Simulation summary

Compound  Space group  Theory  Energy of formation [eV/atom]
SnHf₃O₇  P2₁/c  r2SCAN meta-GGA  -3.35